First-principles data

With DFT (r2SCAN), we obtain for Rh substituting for Pd in MoSi2-type Ti2Pd in I4/mmm (1 in 9) a unit-cell parameter a of 3.099 Å, a unit-cell parameter c of 9.898 Å, an average distance from the dopant site to its 8 nearest neighbors of 2.707 Å and a lattice volume change on a per-atom basis of -0.532 %.